Simulation summary

Formula; Space group; Case; Method; Theoretical lowest direct bandgap [eV]
(010)-oriented CaMgC2N4 surface; C2/m, no. 12; 6.9-Å-thick slab; DFT (PBEsol); 3.370